Computed values

Si(100)-(2×1):H with one H on each dimer atom, etch step (*Si)2(*SiH)SiH + HF(g) + H2O(g) → (*Si)2SiHF + *SiH2 + H2O(g) (HF breaking the Si-Si dimer bond, with H2O as the proton's relay), 1.18 nm² supercell by rev-vdW-DF2//r2SCAN+rVV10 (remark: r2SCAN+rVV10 missed its lab check on barriers) -> activation energy from the adsorbed state 1.22 eV, transition-state energy relative to the separated reactants 0.58 eV, reverse activation energy from the adsorbed products 1.94 eV
amorphous SiO2 with 4.1 OH per nm², reaction W(CO)6 → W(CO)5* + CO, 1.45 nm² cell by HSE06-D3(BJ)//r2SCAN+rVV10 (remark: r2SCAN+rVV10 missed its lab check on barriers; one patch of a glass that a learned potential made; the slab has a lower form) -> activation barrier from the adsorbed state 1.36 eV, transition-state energy relative to the separated reactants 0.44 eV